Relaxed structures from a DFT study of Cd on In's site next to O on P's site in InP (F-43m)

They can include metastable forms and reference structures, such as a clean host or a free molecule. Learned potentials proposed many of the starting structures, and made any amorphous part.

A periodic cell (CdIn127OP127), relaxed in HSE06:
256
Lattice="-11.8042 11.8042 11.8042 11.8042 -11.8042 11.8042 11.8042 11.8042 -11.8042" pbc="T T T"
In 8.95 12.012 -8.949
P 10.335 10.413 -7.463
P 7.391 7.395 -7.391
P 13.277 7.374 -7.368
P 7.391 13.312 -7.392
In 8.865 8.911 -5.959
In 5.911 5.918 -5.911
In 11.806 5.901 -5.896
In 5.92 11.809 -5.92
P 10.323 7.413 -4.461
P 7.38 4.437 -4.432
P 13.283 4.425 -4.419
P 4.43 7.383 -4.43
P 7.387 10.338 -4.438
P 4.437 13.278 -4.437
In 5.903 2.959 -2.953
In 2.954 5.903 -2.954
In 8.856 5.926 -2.971
In 5.909 8.859 -2.96
In 11.803 8.855 -2.956
In 2.956 11.803 -2.957
In 8.856 11.808 -2.95
In 17.763 2.939 -2.893
In 11.803 2.952 -2.948
In 14.764 5.896 -2.946
In 5.896 14.753 -2.944
In 2.945 17.712 -2.945
P 1.495 1.51 -1.496
P 7.376 1.479 -1.476
P 13.279 1.474 -1.475
P 4.43 4.436 -1.473
P 10.323 4.439 -1.487
P 16.242 4.417 -1.466
P 1.473 7.372 -1.474
P 7.379 7.385 -1.479
P 13.281 7.376 -1.479
P 4.428 10.325 -1.477
P 10.33 10.329 -1.475
P 1.48 13.28 -1.48
P 7.377 13.278 -1.472
P 4.423 16.232 -1.473
P 1.474 19.19 -1.474
P 19.267 1.469 -1.391
In 17.713 -0.001 0
In 2.953 2.945 -0.012
In 14.754 2.948 0.004
In 8.852 2.957 -0.005
In 0.001 5.895 0
In 5.904 5.908 -0.002
In 11.802 5.904 -0.003
In 2.95 8.848 0.001
In 8.852 8.856 0.001
In 0.003 11.807 -0.003
In 5.9 11.801 0.003
In 2.95 14.756 0.003
In 0.002 17.71 -0.002
P 1.495 -1.495 1.51
P 7.376 -1.476 1.479
P 13.279 -1.475 1.474
P 19.267 -1.391 1.469
P 4.425 1.474 1.474
P 10.324 1.472 1.472
P 16.235 1.478 1.478
P 1.392 4.341 1.469
P 7.377 4.429 1.474
P 13.277 4.427 1.474
P 4.392 7.344 1.481
P -1.478 7.373 1.478
P 10.327 7.378 1.475
P 1.475 10.329 1.474
P 7.365 10.317 1.481
P -1.472 13.284 1.472
P 4.426 13.28 1.477
P 1.476 16.233 1.478
P -1.474 19.183 1.474
O -1.752 1.752 1.752
In 17.763 -2.893 2.939
In 2.953 -0.012 2.945
In 14.754 0.004 2.948
In -0.208 2.855 2.855
In 5.902 2.945 2.945
In 11.801 2.947 2.947
In 2.893 5.846 2.94
In 14.748 5.908 2.949
In 5.879 8.833 2.949
In -0.004 8.854 2.948
In -2.947 11.807 2.947
In -2.945 17.707 2.944
In 0.012 20.655 2.945
In 5.903 -2.952 2.959
In 11.803 -2.948 2.952
In 8.852 -0.005 2.957
In 17.684 2.968 2.968
In -2.968 5.925 2.968
In 8.851 5.902 2.951
In 11.801 8.855 2.952
In 2.948 11.806 2.952
In 8.847 11.799 2.952
In 0.005 14.756 2.957
In 5.902 14.755 2.953
In 2.952 17.706 2.959
P 1.392 1.469 4.341
P 7.38 -4.432 4.437
P 13.283 -4.419 4.425
P 4.431 -1.472 4.436
P 10.323 -1.487 4.439
P 16.242 -1.466 4.417
P 7.377 1.474 4.428
P 13.277 1.474 4.427
P -1.508 4.413 4.413
P 4.409 4.413 4.413
P 10.327 4.422 4.422
P 16.215 4.438 4.438
P -4.438 7.394 4.438
P 1.466 7.367 4.417
P 7.367 7.372 4.425
P 13.277 7.381 4.428
P -1.474 10.332 4.427
P 4.419 10.326 4.425
P 10.326 10.328 4.428
P -4.422 13.282 4.422
P 1.487 13.285 4.439
P 7.376 13.278 4.427
P -1.474 16.232 4.428
P 4.432 16.229 4.437
In 2.893 2.94 5.845
In 5.911 -5.911 5.918
In 11.806 -5.896 5.901
In 2.954 -2.954 5.903
In 8.856 -2.971 5.925
In 14.764 -2.946 5.896
In 0 0 5.895
In 5.904 -0.001 5.908
In 11.801 -0.003 5.904
In 14.748 2.949 5.908
In -2.969 2.969 5.924
In 8.851 2.951 5.902
In -5.91 5.91 5.91
In -0.004 5.884 5.884
In 5.887 5.894 5.893
In 11.803 5.896 5.896
In 2.946 8.845 5.896
In -2.949 8.861 5.908
In 8.845 8.852 5.901
In -5.896 11.806 5.896
In 0.003 11.807 5.904
In 5.896 11.803 5.901
In -2.951 14.757 5.902
In 2.971 14.753 5.925
P 4.391 1.481 7.344
P 7.391 -7.391 7.395
P 13.277 -7.368 7.374
P 10.324 -4.46 7.413
P 4.43 -4.43 7.383
P 1.473 -1.473 7.372
P 7.379 -1.478 7.385
P 13.281 -1.479 7.376
P -1.478 1.478 7.373
P 10.327 1.475 7.378
P -4.438 4.439 7.394
P 1.466 4.417 7.367
P 7.367 4.425 7.372
P 13.277 4.428 7.381
P -7.384 7.384 7.384
P -1.474 7.367 7.367
P 4.421 7.374 7.374
P 10.321 7.366 7.366
P -4.428 10.331 7.381
P 1.479 10.327 7.376
P 7.368 10.332 7.374
P -7.366 13.287 7.366
P -1.475 13.281 7.378
P 4.46 13.285 7.413
In 2.95 0.001 8.848
In 5.879 2.949 8.833
In 2.946 5.896 8.844
In 0.001 8.848 8.848
In 11.783 8.848 8.848
In -8.848 11.826 8.848
In 8.865 -5.959 8.911
In 5.909 -2.96 8.858
In 11.803 -2.956 8.854
In 8.852 0.002 8.856
In -0.004 2.948 8.854
In 11.801 2.952 8.854
In -2.949 5.908 8.861
In 8.845 5.902 8.852
In -5.908 8.859 8.859
In 5.901 8.85 8.85
In -2.952 11.807 8.854
In 2.956 11.805 8.854
In 8.859 11.792 8.851
P 7.387 -4.438 10.338
P 4.428 -1.477 10.325
P 10.33 -1.475 10.329
P 1.475 1.474 10.329
P 7.365 1.481 10.317
P -1.474 4.427 10.332
P 4.419 4.425 10.326
P 10.326 4.428 10.328
P -4.428 7.381 10.331
P 1.479 7.376 10.327
P 7.368 7.374 10.332
P -7.386 10.331 10.33
P -1.476 10.324 10.324
P 4.432 10.331 10.331
P 10.294 10.309 10.309
P 10.335 -7.463 10.413
Cd -11.596 11.596 11.596
In 5.92 -5.92 11.809
In 2.956 -2.956 11.803
In 8.856 -2.95 11.808
In 0.003 -0.003 11.807
In 5.9 0.003 11.801
In -2.947 2.947 11.807
In 2.948 2.952 11.806
In 8.847 2.952 11.799
In -5.896 5.896 11.805
In 0.003 5.904 11.807
In 5.896 5.901 11.803
In -8.848 8.848 11.826
In -2.952 8.855 11.807
In 2.956 8.854 11.805
In 8.859 8.851 11.792
In -5.905 11.802 11.802
In -0.002 11.801 11.801
In 8.949 -8.949 12.012
P 7.392 -7.391 13.312
P 4.437 -4.437 13.278
P 1.48 -1.48 13.28
P 7.377 -1.472 13.278
P -1.472 1.472 13.284
P 4.426 1.477 13.279
P -4.422 4.422 13.282
P 1.487 4.439 13.285
P 7.376 4.428 13.278
P -7.366 7.366 13.287
P -1.475 7.378 13.281
P 4.46 7.413 13.285
In 5.896 -2.944 14.753
In 2.95 0.003 14.756
In 0.005 2.957 14.756
In 5.902 2.953 14.755
In -2.951 5.902 14.757
In 2.971 5.926 14.753
P 4.423 -1.473 16.232
P 1.476 1.479 16.233
P -1.474 4.429 16.232
P 4.432 4.437 16.229
In 2.945 -2.945 17.712
In 0.002 -0.002 17.71
In -2.945 2.945 17.706
In 2.952 2.959 17.706
P 1.474 -1.474 19.19
P -1.474 1.474 19.183
In 0.012 2.945 20.655

A periodic cell (CdIn127OP127), relaxed in DD-r2SCAN (10.3% exact exchange):
256
Lattice="-11.784 11.784 11.784 11.784 -11.784 11.784 11.784 11.784 -11.784" pbc="T T T"
In 8.943 11.985 -8.944
P 7.378 7.382 -7.378
P 13.254 7.36 -7.354
P 10.319 10.393 -7.45
P 7.386 13.285 -7.387
In 5.9 5.907 -5.9
In 11.785 5.89 -5.885
In 8.848 8.896 -5.949
In 5.914 11.789 -5.914
P 10.305 7.4 -4.453
P 7.366 4.429 -4.424
P 13.26 4.417 -4.411
P 4.422 7.371 -4.423
P 7.374 10.321 -4.43
P 4.432 13.255 -4.432
In 8.84 5.916 -2.967
In 5.898 8.844 -2.955
In 2.953 11.783 -2.953
In 11.781 2.947 -2.942
In 17.732 2.935 -2.888
In 5.892 2.954 -2.948
In 2.949 5.893 -2.949
In 14.739 5.885 -2.94
In 11.783 8.839 -2.95
In 8.841 11.788 -2.944
In 5.886 14.729 -2.939
In 2.938 17.684 -2.939
P 1.481 1.508 -1.481
P 7.362 1.476 -1.474
P 13.255 1.471 -1.472
P 4.423 4.43 -1.47
P 10.305 4.432 -1.485
P 16.214 4.409 -1.463
P 1.471 7.36 -1.472
P 7.367 7.373 -1.476
P 13.259 7.363 -1.476
P 4.42 10.308 -1.475
P 10.312 10.311 -1.472
P 1.478 13.258 -1.479
P 7.364 13.256 -1.47
P 4.414 16.205 -1.471
P 1.469 19.16 -1.469
P 19.233 1.465 -1.39
In 5.888 -0.001 -0.001
In 2.949 2.941 -0.013
In 14.728 2.942 0.004
In 8.837 2.952 -0.006
In 0.001 5.887 -0.001
In 5.894 5.899 -0.001
In 11.781 5.893 -0.003
In 2.945 8.834 0.001
In 8.837 8.841 0.002
In 0.003 11.787 -0.004
In 5.89 11.781 0.003
In 2.944 14.732 0.002
In 0 17.68 -0.001
P 1.481 -1.481 1.509
P 7.362 -1.474 1.476
P 13.255 -1.472 1.471
P 19.233 -1.391 1.465
P 4.416 1.472 1.472
P 10.306 1.47 1.47
P 16.206 1.475 1.475
P 1.39 4.334 1.465
P 7.364 4.421 1.472
P 13.253 4.42 1.472
P 4.383 7.331 1.478
P -1.475 7.361 1.475
P 10.309 7.366 1.473
P 1.472 10.312 1.471
P 7.351 10.299 1.478
P -1.471 13.261 1.47
P 4.417 13.257 1.474
P 1.473 16.205 1.476
P -1.473 19.151 1.472
O -1.724 1.723 1.723
In -0.202 2.84 2.84
In 11.781 -2.943 2.947
In 17.732 -2.888 2.935
In 2.949 -0.014 2.941
In 14.728 0.004 2.943
In 5.892 2.94 2.94
In 11.78 2.943 2.943
In 2.888 5.835 2.935
In 8.836 5.892 2.946
In 14.723 5.898 2.945
In -0.005 8.84 2.943
In 5.868 8.817 2.944
In 11.781 8.839 2.948
In -2.944 11.787 2.943
In 2.942 11.786 2.947
In 8.831 11.778 2.947
In 5.891 14.73 2.948
In -2.94 17.676 2.94
In 0.013 20.619 2.942
In 5.892 -2.948 2.954
In 8.837 -0.006 2.952
In 17.656 2.961 2.961
In -2.962 5.912 2.961
In 0.005 14.731 2.952
In 2.947 17.676 2.954
P 1.39 1.465 4.334
P 7.366 -4.424 4.429
P 13.26 -4.411 4.417
P 4.423 -1.471 4.43
P 10.305 -1.485 4.432
P 16.214 -1.463 4.409
P 7.364 1.472 4.421
P 13.253 1.472 4.42
P -1.502 4.397 4.397
P 4.402 4.406 4.406
P 10.309 4.417 4.417
P 16.188 4.429 4.429
P -4.43 7.379 4.43
P 1.463 7.354 4.409
P 7.354 7.36 4.418
P 13.255 7.369 4.422
P -1.472 10.314 4.42
P 4.41 10.308 4.417
P 10.307 10.31 4.421
P -4.417 13.258 4.417
P 1.484 13.262 4.432
P 7.362 13.256 4.419
P -1.472 16.203 4.421
P 4.424 16.202 4.429
In 2.888 2.935 5.835
In 5.9 -5.9 5.907
In 11.785 -5.885 5.89
In 8.84 -2.967 5.916
In 2.949 -2.949 5.893
In 14.738 -2.94 5.885
In 0.001 -0.001 5.887
In 5.894 -0.001 5.899
In 11.781 -0.003 5.894
In 8.836 2.946 5.892
In 14.723 2.945 5.898
In -2.962 2.961 5.912
In -5.901 5.9 5.9
In -0.006 5.87 5.87
In 5.876 5.883 5.884
In 11.782 5.89 5.89
In -2.945 8.845 5.898
In 2.939 8.829 5.885
In 8.83 8.836 5.892
In -5.89 11.786 5.89
In 0.002 11.787 5.894
In 5.885 11.783 5.89
In -2.947 14.732 5.892
In 2.966 14.728 5.916
P 4.383 1.478 7.331
P 7.378 -7.378 7.382
P 13.254 -7.354 7.36
P 10.305 -4.453 7.4
P 4.422 -4.423 7.371
P 1.471 -1.472 7.361
P 7.367 -1.476 7.373
P 13.258 -1.476 7.363
P -1.475 1.475 7.361
P 10.309 1.473 7.366
P -4.43 4.429 7.379
P 1.463 4.409 7.354
P 7.355 4.417 7.36
P 13.255 4.422 7.369
P -7.372 7.371 7.371
P -1.471 7.351 7.352
P 4.413 7.361 7.361
P 10.305 7.359 7.359
P -4.422 10.313 7.369
P 1.476 10.309 7.363
P 7.354 10.313 7.36
P -7.359 13.263 7.359
P -1.474 13.258 7.366
P 4.453 13.262 7.4
In 5.898 -2.955 8.844
In 11.783 -2.95 8.839
In 2.945 0 8.834
In 8.837 0.002 8.842
In -0.005 2.942 8.84
In 5.868 2.944 8.817
In 11.781 2.948 8.839
In -2.945 5.898 8.845
In 2.939 5.885 8.829
In 8.83 5.892 8.836
In -5.901 8.845 8.845
In 0 8.831 8.831
In 5.89 8.835 8.835
In 11.761 8.842 8.842
In -8.843 11.807 8.842
In -2.948 11.786 8.839
In 2.95 11.784 8.839
In 8.842 11.771 8.835
In 8.849 -5.949 8.896
P 7.374 -4.43 10.321
P 4.42 -1.475 10.308
P 10.312 -1.472 10.312
P 1.472 1.471 10.312
P 7.351 1.478 10.299
P -1.472 4.419 10.314
P 4.41 4.417 10.308
P 10.307 4.421 10.31
P -4.422 7.369 10.313
P 1.476 7.363 10.309
P 7.354 7.36 10.313
P -7.376 10.315 10.315
P -1.474 10.305 10.305
P 4.423 10.312 10.312
P 10.275 10.302 10.303
P 10.319 -7.45 10.394
Cd -11.619 11.618 11.618
In 5.914 -5.914 11.789
In 2.953 -2.953 11.783
In 8.841 -2.944 11.788
In 0.003 -0.004 11.787
In 5.89 0.003 11.781
In -2.944 2.943 11.788
In 2.942 2.946 11.786
In 8.831 2.947 11.778
In -5.89 5.89 11.786
In 0.002 5.893 11.787
In 5.885 5.89 11.783
In -8.843 8.842 11.807
In -2.948 8.839 11.786
In 2.949 8.839 11.784
In 8.842 8.835 11.771
In -0.004 11.78 11.78
In 5.897 11.783 11.783
In 8.943 -8.944 11.985
P 7.387 -7.387 13.286
P 4.432 -4.432 13.255
P 1.478 -1.479 13.258
P 7.364 -1.47 13.256
P -1.471 1.47 13.261
P 4.418 1.474 13.257
P -4.417 4.417 13.258
P 1.484 4.432 13.262
P 7.362 4.419 13.256
P -7.359 7.359 13.263
P -1.474 7.366 13.258
P 4.453 7.4 13.262
In 5.886 -2.939 14.729
In 2.944 0.002 14.732
In 5.891 2.948 14.73
In 0.005 2.952 14.731
In -2.947 5.892 14.732
In 2.966 5.916 14.728
P 4.415 -1.471 16.206
P 1.473 1.476 16.205
P -1.472 4.421 16.203
P 4.424 4.429 16.202
In 2.938 -2.939 17.684
In 0 -0.001 17.68
In -2.94 2.94 17.676
In 2.947 2.954 17.676
P 1.469 -1.469 19.16
P -1.473 1.472 19.151
In 0.013 2.941 20.619

A periodic cell (CdIn127OP127), relaxed in r2SCAN:
256
Lattice="-11.8135 11.8135 11.8135 11.8135 -11.8135 11.8135 11.8135 11.8135 -11.8135" pbc="T T T"
In 8.968 12.01 -8.969
P 10.345 10.417 -7.467
P 7.396 7.399 -7.396
P 13.287 7.378 -7.372
P 7.408 13.317 -7.408
In 8.87 8.917 -5.963
In 5.914 5.922 -5.915
In 11.814 5.904 -5.9
In 5.93 11.818 -5.931
P 10.331 7.418 -4.464
P 7.384 4.439 -4.435
P 13.293 4.428 -4.422
P 4.433 7.389 -4.434
P 7.393 10.346 -4.441
P 4.444 13.288 -4.444
In 5.906 2.961 -2.955
In 2.956 5.908 -2.957
In 8.862 5.93 -2.974
In 5.913 8.866 -2.962
In 11.813 8.861 -2.957
In 2.961 11.813 -2.961
In 8.863 11.818 -2.952
In 17.777 2.942 -2.896
In 11.811 2.954 -2.95
In 14.775 5.9 -2.947
In 5.9 14.766 -2.947
In 2.945 17.729 -2.946
P 1.478 1.511 -1.479
P 7.381 1.48 -1.477
P 13.289 1.475 -1.476
P 4.435 4.441 -1.474
P 10.331 4.443 -1.488
P 16.254 4.42 -1.467
P 1.475 7.379 -1.476
P 7.385 7.392 -1.48
P 13.292 7.381 -1.479
P 4.431 10.334 -1.479
P 10.338 10.337 -1.476
P 1.482 13.291 -1.483
P 7.382 13.289 -1.474
P 4.425 16.246 -1.475
P 1.472 19.209 -1.472
P 19.28 1.467 -1.396
In 5.902 -0.001 -0.001
In 2.956 2.949 -0.015
In 14.765 2.95 0.004
In 8.859 2.959 -0.005
In 0.001 5.901 -0.001
In 5.909 5.913 -0.001
In 11.81 5.908 -0.002
In 2.952 8.856 0.001
In 8.859 8.864 0.002
In 0.003 11.817 -0.004
In 5.905 11.811 0.003
In 2.952 14.769 0.002
In 0 17.724 -0.001
P 1.478 -1.479 1.511
P 7.381 -1.477 1.48
P 13.289 -1.476 1.475
P 19.28 -1.396 1.468
P 4.427 1.476 1.476
P 10.332 1.474 1.474
P 16.247 1.478 1.478
P 1.395 4.346 1.468
P 7.383 4.432 1.476
P 13.287 4.431 1.476
P 4.394 7.349 1.482
P -1.479 7.379 1.478
P 10.335 7.384 1.477
P 1.476 10.338 1.475
P 7.37 10.325 1.482
P -1.474 13.294 1.474
P 4.429 13.291 1.478
P 1.477 16.245 1.48
P -1.476 19.2 1.476
O -1.714 1.713 1.713
In -0.198 2.844 2.845
In 17.776 -2.896 2.943
In 2.956 -0.015 2.949
In 14.765 0.004 2.95
In 5.906 2.947 2.947
In 2.896 5.85 2.942
In -0.005 8.862 2.95
In -2.947 17.72 2.947
In 0.014 20.67 2.949
In 5.906 -2.955 2.961
In 11.811 -2.95 2.954
In 8.859 -0.006 2.959
In 11.809 2.951 2.951
In 17.701 2.968 2.968
In -2.968 5.925 2.968
In 8.858 5.907 2.954
In 14.76 5.912 2.953
In 5.883 8.839 2.951
In 11.811 8.861 2.955
In -2.952 11.817 2.951
In 2.949 11.816 2.954
In 8.854 11.808 2.954
In 0.005 14.768 2.959
In 5.906 14.767 2.955
In 2.955 17.72 2.961
P 1.395 1.467 4.346
P 7.384 -4.435 4.44
P 13.293 -4.422 4.428
P 4.435 -1.475 4.441
P 10.331 -1.488 4.443
P 16.254 -1.467 4.42
P 7.383 1.476 4.432
P 13.287 1.476 4.431
P -1.505 4.405 4.405
P 4.413 4.417 4.417
P 10.336 4.429 4.429
P 16.23 4.44 4.44
P -4.44 7.396 4.44
P 1.466 7.372 4.42
P 7.373 7.378 4.429
P 13.288 7.388 4.433
P -1.476 10.34 4.431
P 4.421 10.334 4.428
P 10.333 10.336 4.432
P -4.43 13.291 4.429
P 1.488 13.295 4.443
P 7.381 13.289 4.43
P -1.476 16.244 4.432
P 4.435 16.242 4.44
In 2.896 2.942 5.85
In 5.915 -5.915 5.922
In 11.814 -5.9 5.904
In 2.956 -2.957 5.908
In 8.862 -2.974 5.93
In 14.775 -2.947 5.9
In 0.001 -0.002 5.902
In 5.909 -0.001 5.913
In 11.81 -0.003 5.908
In -2.968 2.968 5.925
In 8.858 2.954 5.907
In 14.76 2.952 5.913
In -5.915 5.915 5.915
In -0.006 5.883 5.883
In 5.891 5.898 5.898
In 11.811 5.906 5.906
In -2.953 8.866 5.913
In 2.947 8.851 5.9
In 8.852 8.858 5.907
In -5.907 11.815 5.906
In 0.002 11.816 5.908
In 5.9 11.812 5.904
In -2.954 14.768 5.907
In 2.973 14.765 5.93
P 4.394 1.482 7.35
P 7.396 -7.397 7.4
P 13.287 -7.372 7.378
P 10.331 -4.464 7.418
P 4.433 -4.434 7.389
P 1.475 -1.476 7.379
P 7.385 -1.48 7.392
P 13.292 -1.48 7.382
P -1.479 1.478 7.379
P 10.335 1.477 7.384
P -4.44 4.44 7.396
P 1.466 4.42 7.372
P 7.373 4.429 7.378
P 13.288 4.433 7.388
P -7.39 7.389 7.39
P -1.475 7.369 7.369
P 4.424 7.379 7.38
P 10.331 7.38 7.38
P -4.433 10.338 7.388
P 1.479 10.335 7.382
P 7.372 10.339 7.378
P -7.381 13.295 7.38
P -1.478 13.291 7.384
P 4.463 13.295 7.418
In 5.883 2.951 8.84
In 8.87 -5.964 8.917
In 5.913 -2.962 8.866
In 11.812 -2.957 8.861
In 2.952 0 8.856
In 8.859 0.002 8.864
In -0.005 2.95 8.862
In 11.811 2.955 8.861
In -2.953 5.912 8.866
In 2.947 5.9 8.851
In 8.852 5.907 8.858
In -5.916 8.868 8.868
In 0 8.852 8.852
In 5.905 8.857 8.857
In 11.789 8.869 8.869
In -8.869 11.837 8.869
In -2.956 11.815 8.861
In 2.957 11.814 8.861
In 8.864 11.799 8.857
P 7.393 -4.441 10.347
P 4.432 -1.479 10.334
P 10.338 -1.476 10.337
P 1.476 1.475 10.338
P 7.37 1.482 10.325
P -1.476 4.431 10.34
P 4.421 4.428 10.334
P 10.333 4.432 10.336
P -4.433 7.388 10.338
P 1.479 7.381 10.335
P 7.372 7.378 10.339
P -7.396 10.341 10.341
P -1.478 10.331 10.331
P 4.434 10.338 10.338
P 10.302 10.335 10.335
P 10.345 -7.468 10.418
Cd -11.669 11.668 11.669
In 5.93 -5.931 11.819
In 2.961 -2.961 11.813
In 8.863 -2.952 11.818
In 0.003 -0.004 11.817
In 5.905 0.003 11.811
In -2.952 2.951 11.817
In 2.949 2.954 11.816
In 8.854 2.954 11.808
In -5.907 5.906 11.815
In 0.002 5.908 11.816
In 5.899 5.904 11.812
In -8.869 8.869 11.837
In -2.956 8.861 11.816
In 2.957 8.861 11.814
In 8.864 8.857 11.799
In -0.004 11.81 11.81
In 5.911 11.812 11.812
In 8.968 -8.969 12.011
P 7.408 -7.409 13.318
P 4.444 -4.445 13.288
P 1.482 -1.483 13.291
P 7.382 -1.474 13.289
P -1.474 1.474 13.294
P 4.429 1.477 13.291
P -4.43 4.429 13.291
P 1.488 4.443 13.296
P 7.381 4.43 13.289
P -7.38 7.38 13.295
P -1.478 7.384 13.291
P 4.463 7.418 13.295
In 5.901 -2.947 14.766
In 2.952 0.002 14.769
In 0.005 2.959 14.768
In 5.906 2.955 14.767
In -2.954 5.907 14.768
In 2.973 5.93 14.765
P 4.425 -1.475 16.247
P 1.477 1.479 16.246
P -1.476 4.432 16.244
P 4.435 4.439 16.242
In 2.945 -2.946 17.729
In 0 -0.001 17.724
In -2.947 2.947 17.72
In 2.954 2.96 17.72
P 1.472 -1.472 19.209
P -1.476 1.476 19.2
In 0.014 2.949 20.67
